Computed values

According to rev-vdW-DF2, solid Zn2(C9H18NO)2(Et)2 (C9H18NO has SMILES CC1(C)CCCC(C)(C)N1[O-]) (molecular crystal, space group P-1, Z = 1 per primitive cell, ordered model of a disordered crystal) has an average Zn–O bond length of 1.977 Å, an average Zn–C bond length of 1.950 Å, a closest intermolecular H···H contact of 2.00 Å, a smallest intermolecular C–H separation of 2.76 Å and a closest intermolecular C···C contact of 3.77 Å.